DFT results

W₂RuNi in I4/mmm, #139 was studied in PBEsol, where its elastic tensor component C13 equals 221.2 GPa, its elastic tensor component C33 equals 483.6 GPa, its elastic tensor component C44 equals 180.3 GPa, its intraband plasma frequency ωp (isotropic average) equals 6.309 eV, its ωp (basal plane) equals 6.602 eV and its ħω_p,c equals 5.677 eV.

Li₅HF₄ in R3̄m, #166 was studied in PBEsol, where its elastic tensor component C13 equals 23.30 GPa, its elastic tensor component C33 equals 141.6 GPa, its elastic tensor component C44 equals 44.22 GPa, its Poisson's ratio (Voigt–Reuss–Hill average) equals 0.189, its longitudinal sound speed in the polycrystalline material equals 7.489 km s⁻¹ and its polycrystalline transverse sound velocity equals 4.637 km s⁻¹.

Mg₂Zn₅S₇ in R3m, #160 was studied in PBEsol, where its elastic tensor component C13 equals 44.12 GPa, its elastic tensor component C33 equals 128.9 GPa, its elastic tensor component C44 equals 21.90 GPa, its Poisson's ratio (Voigt–Reuss–Hill average) equals 0.329, its longitudinal sound speed in the polycrystalline material equals 5.534 km s⁻¹ and its polycrystalline transverse sound velocity equals 2.794 km s⁻¹.

Within PBEsol, Hf₂WNi in P4/mmm, #123 is found to have an elastic tensor component C13 of 126.1 GPa, an elastic tensor component C33 of 238.2 GPa, an elastic tensor component C44 of 65.66 GPa, a Poisson's ratio (Voigt–Reuss–Hill average) of 0.344, a longitudinal sound speed in the polycrystalline material of 4.113 km s⁻¹ and a polycrystalline transverse sound velocity of 2.005 km s⁻¹.

Within LDA, RaAlO₆I in P312, #149 is found to have an elastic tensor component C13 of 59.28 GPa, an elastic tensor component C33 of 143.5 GPa, an elastic tensor component C44 of 43.01 GPa, a Poisson's ratio (Voigt–Reuss–Hill average) of 0.301, a longitudinal sound speed in the polycrystalline material of 5.307 km s⁻¹ and a polycrystalline transverse sound velocity of 2.831 km s⁻¹.

FeNi₅ in P6̄2m, #189 was studied in PBEsol, where its elastic tensor component C13 equals 133.4 GPa, its elastic tensor component C33 equals 413.6 GPa, its elastic tensor component C44 equals 77.38 GPa, its maximum atom-resolved spin moment equals 2.743 μB, its Poisson's ratio (Voigt–Reuss–Hill average) equals 0.315 and its longitudinal sound speed in the polycrystalline material equals 6.195 km s⁻¹.

Within PBEsol, SrHfP₂O₈ in P3̄, #147 is found to have an elastic tensor component C13 of 35.19 GPa, an elastic tensor component C33 of 93.49 GPa, an elastic tensor component C44 of 48.71 GPa, a Poisson's ratio (Voigt–Reuss–Hill average) of 0.215, a longitudinal sound speed in the polycrystalline material of 4.942 km s⁻¹ and a polycrystalline transverse sound velocity of 2.979 km s⁻¹.

KNaCdSe₂ in I4̄m2, #119 was studied in PBEsol, where its elastic tensor component C13 equals 10.14 GPa, its elastic tensor component C33 equals 36.39 GPa, its elastic tensor component C44 equals 0.34 GPa and its Poisson's ratio (Voigt–Reuss–Hill average) equals 0.387.

Within PBEsol, CsKNaSb in P3̄m1, #164 is found to have an elastic tensor component C13 of 6.97 GPa, an elastic tensor component C33 of 17.98 GPa, an elastic tensor component C44 of 8.16 GPa, a Poisson's ratio (Voigt–Reuss–Hill average) of 0.230, a longitudinal sound speed in the polycrystalline material of 2.732 km s⁻¹ and a polycrystalline transverse sound velocity of 1.619 km s⁻¹.

Within PBEsol, CaPdZnGe in R3m is found to have an elastic tensor component C13 of 33.29 GPa, an elastic tensor component C33 of 76.19 GPa, an elastic tensor component C44 of 21.26 GPa, an intraband plasma frequency ωp (isotropic average) of 4.795 eV, an ωp (basal plane) of 5.171 eV and a ħω_p,c of 3.937 eV.

Within PBEsol, K2TeO3 in P321 is found to have an elastic tensor component C13 of 10.28 GPa, an elastic tensor component C33 of 41.17 GPa, an elastic tensor component C44 of 8.11 GPa, a Poisson's ratio (Voigt–Reuss–Hill average) of 0.300, a longitudinal sound speed in the polycrystalline material of 3.397 km s⁻¹ and a polycrystalline transverse sound velocity of 1.817 km s⁻¹.

Within PBEsol, WCuNi₂ in I4̄m2, #119 is found to have an elastic tensor component C13 of 222.8 GPa, an elastic tensor component C33 of 310.9 GPa, an elastic tensor component C44 of 136.8 GPa, a Poisson's ratio (Voigt–Reuss–Hill average) of 0.376, a longitudinal sound speed in the polycrystalline material of 5.192 km s⁻¹ and a polycrystalline transverse sound velocity of 2.311 km s⁻¹.